formula & space group & case & theory & remark & ordinary Hall effect (OHE) coefficient in a weak a-axis magnetic field at 295 K (negative for electrons) [×10⁻¹⁰ m³/C] & ordinary Hall coefficient R$_0$ at 295 K in a weak field parallel to b (negative for electron-like carriers) [×10⁻¹⁰ m³/C] & low-field ordinary Hall coefficient R$_H$ at 295 K for B ∥ c [×10⁻¹⁰ m³/C] & directionally averaged low-field Hall coefficient R$_0$ at T = 295 K [×10⁻¹⁰ m³/C] \\
\hline
Bi$_4$Ba$_3$Li$_4$ & Immm & structure optimized with r2SCAN, axes chosen so that c > b > a & HSE06 + Boltzmann transport with a constant relaxation time & the same calculation in r2SCAN missed its lab check on Hall coefficients for a constant mean free path; without dispersion, so weakly bound layers or chains may lie too far apart; its Fermi surface is small, so slight doping could change this greatly; so anisotropic that a polycrystal's value can lie far from the mean; numerically unsure, as it hardly conducts in one direction & 86.1 & 225 & 45.6 & 119 \\